DFT results

We ran ωB97M-V//r²SCAN+rVV10 on the reaction O-H* + Ni(dmap)2 → O-Ni(dmap)* + Hdmap (first ligand exchange; dmap = 1-dimethylamino-2-propoxo) on hydroxylated α-cristobalite SiO2(101) with 4.9 single silanols per nm² (in-plane supercell area 1.63 nm²) (remark: not checked against measurements) and found that its adsorption energy before reaction (negative if bound) is -1.81 eV, its reaction energy (from the separated reactants to the separated products) is -0.26 eV, its reaction energy (from the separated reactants to the separated products, at the best site found) is -0.54 eV, its reaction energy (from the separated reactants to the adsorbed products, before desorption) is -1.97 eV and its desorption energy of the gaseous product is 1.70 eV.